Calculated properties

According to scalar-relativistic r2SCAN, the Sr–Sn pair (neutral atoms, isolated) (lowest-lying state found, classical elastic scattering, repulsive part of the interaction, Sn initially at rest, vs. Sr lab kinetic energy) (remark: not checked against measurements) has a Sn at 174 eV of 458 eV Å², a Sn at 521 eV of 843 eV Å², a Sn at 1738 eV of 1560 eV Å² and a Sn at 5214 eV of 2460 eV Å². At the scalar-relativistic r2SCAN level, the Mg–Te pair (neutral atoms, isolated) (lowest-lying state found, classical elastic scattering, repulsive part of the interaction, Mg initially at rest, vs. Te lab kinetic energy) (remark: not checked against measurements) shows a Sn at 625 eV of 643 eV Å², a Sn at 1875 eV of 1150 eV Å² and a Sn at 6250 eV of 1950 eV Å².